Simulation summary

Within r2SCAN meta-GGA, an O vacancy with added H and OH near the interface of SiO2 on Si0.5Ge0.5(001) strained to Si (0.3 Å from interface 1 on the Si0.5Ge0.5 side) (remark: one site in one model; this method missed its lab check) is found to have a d(O-H), q = 0 of 0.967 Å, a harmonic O-H stretch wavenumber, charge state 0 of 3730 cm^-1, an O-H stretching-mode wavenumber including anharmonicity, charge state 0 of 3546 cm^-1, a harmonic O-D stretch wavenumber at charge state 0 of 2716 cm^-1 and an anharmonic fundamental O–²H stretch wavenumber, charge state 0 of 2617 cm^-1.

Within r2SCAN meta-GGA, a C dangling bond (backed by three Si, a C adatom over a second-layer C) with added OH near the interface of SiO2 on the polar faces of 4H-SiC (a-SiO2, 0.4 Å from interface 1 with the Si-terminated (0001) face of 4H-SiC) (remark: one site in one model; its depth differs with its charge; this method missed its lab check) is found to have a d(O-H), q = 0 of 0.969 Å, a harmonic O-H stretch wavenumber, charge state 0 of 3649 cm^-1, an O-H stretching-mode wavenumber including anharmonicity, charge state 0 of 3436 cm^-1, a harmonic O-D stretch wavenumber at charge state 0 of 2656 cm^-1 and an anharmonic fundamental O–²H stretch wavenumber, charge state 0 of 2544 cm^-1.

a V_O + H + F complex near the a-HfO2/a-InGaZnO4 interface (within non-crystalline HfO2, 5.7 Å from interface no. 1) was studied in r2SCAN meta-GGA (remark: one site in one model; this method missed its lab check), where its d(O-H), q = +2 equals 0.972 Å, its harmonic O-H stretch wavenumber, charge state +2 equals 3644 cm^-1, its O-H stretching-mode wavenumber including anharmonicity, charge state +2 equals 3456 cm^-1, its harmonic O-D stretch wavenumber at charge state +2 equals 2653 cm^-1 and its anharmonic fundamental O–²H stretch wavenumber, charge state +2 equals 2553 cm^-1.

an O vacancy with added H near the Al2O3/GaN(0001) interface (depth 4.8 Å in a-Al2O3 from interface 1 with the Ga face (0001) of GaN) was studied in r2SCAN meta-GGA (remark: one site in one model; the passivant doesn't stay bonded at the defect; this method missed its lab check), where its d(O-H), q = +3 equals 1.001 Å, its harmonic O-H stretch wavenumber, charge state +3 equals 3015 cm^-1, its O-H stretching-mode wavenumber including anharmonicity, charge state +3 equals 2628 cm^-1, its harmonic O-D stretch wavenumber at charge state +3 equals 2195 cm^-1 and its anharmonic fundamental O–²H stretch wavenumber, charge state +3 equals 1995 cm^-1.

Within r2SCAN meta-GGA, copper on the indium site with added hydrogen near the interface of a-HfO2 on a-In2O3 (within non-crystalline In2O3, 3.2 Å from interface no. 1) (remark: one site in one model; its depth differs with its charge; this method missed its lab check) is found to have a d(O-H), q = +3 of 0.981 Å, a harmonic O-H stretch wavenumber, charge state +3 of 3394 cm^-1, an O-H stretching-mode wavenumber including anharmonicity, charge state +3 of 3106 cm^-1, a harmonic O-D stretch wavenumber at charge state +3 of 2471 cm^-1 and an anharmonic fundamental O–²H stretch wavenumber, charge state +3 of 2319 cm^-1.